Simulation summary

Compound; System; Method; Remark; Result
ionization of [Co(C2O4)(H2O)4] in water to its conjugate base [Co(C2O4)(OH)(H2O)3]⁻ and H⁺; ligand, in any protonation state: oxalate; r2SCAN-D4/SMD//B3LYP-D4 with no outer waters and a literature proton hydration energy; "the same calculation in ωB97M-V/SMD missed its lab check; the method's mean absolute error on like measurements is 4.0 log units"; pKa value at 25 °C 11.1
a (111) superlattice of perovskite SrTiO3 and LaScO3; 2 and 2 cation planes in turn, stress-free, space group P1, pseudocubic axes a ≤ b ≤ c, single domain at 0 K and fixed strain; r2SCAN+rVV10 with PBEsol's Born charges and ε∞; "this method missed its lab check; the cell is polar, so this may be a frozen ferroelectric's response; omits the quantum motion that keeps real SrTiO3 non-polar"; "out-of-plane dielectric constant between fields of ±1 MV/cm 49.9; polarization induced by 1 MV/cm (normal to the layers, in the stiffer sense) 4.22 μC/cm²; energy density stored at 1 MV/cm (normal to the layers, in the stiffer sense) 2.09 J/cm³; polarization induced by 1 MV/cm (normal to the layers, in the softer sense) 4.43 μC/cm²; energy density stored at 1 MV/cm (normal to the layers, in the softer sense) 2.22 J/cm³"
F occupying the oxygen site in underdense a-InGaZnO4 (ρ = 5.53 g cm⁻³); Fermi level at E_c, reference states 1/2 F2 and 1/2 O2, first shell of the O site before defect formation: Ga 1.86 Å, Zn 1.94 Å, In 2.32 Å, In 2.40 Å; r²SCAN; "a learned potential made the glass; not checked against measurements; one site in one model; in a larger cell the conduction band may take its electrons"; formation energy at charge -1 0.37 eV
gaseous AlBr3(SMe2); name: tribromo(dimethyl sulfide)aluminium; binary-encounter-Bethe (BEB) theory on Hartree-Fock orbitals with an ωB97M-V threshold; not checked against measurements; "total ionisation cross section σ_ion for 12 eV electrons 0.881 Å²; total ionisation cross section σ_ion for 15 eV electrons 4.18 Å²; total ionisation cross section σ_ion for 20 eV electrons 9.84 Å²; total ionisation cross section σ_ion for 30 eV electrons 17.1 Å²; total ionisation cross section σ_ion for 50 eV electrons 22.4 Å²; total ionisation cross section σ_ion for 70 eV electrons 22.9 Å²"